DFT results

We ran RPBE at r2SCAN's lattice on a native P interstitial (P$_{i}$) in zincblende InP (defect with full tetrahedral symmetry, q = +3) (remark: further local modes may be missing; may depend on the cell's size and k-points) and found that its mean separation of the defect's phosphorus atom from 4 neighbouring phosphorus atoms is 2.389 angstrom.